Simulation summary

HSE06 hybrid DFT predicts that the nitrogen-indium pair (N_{O}–In_{Hf}) in monoclinic hafnium oxide (charge +3, spin 1/2, on the O site with 3 Hf at a mean 2.08 Å, about C1 symmetry, nucleus: Hf with 6 O at 2.06 to 2.16 Å and 1 N at 2.43 Å, 2.43 Å from the atom with the most spin) (remark: the isotropic part lacks core polarization) has a ¹⁷⁷Hf A-tensor eigenvalue of smallest magnitude of -7.60 MHz, a ¹⁷⁷Hf principal hyperfine coupling constant (middle by magnitude) of -7.82 MHz and a principal component of A(¹⁷⁷Hf) with the largest absolute value of -10.1 MHz.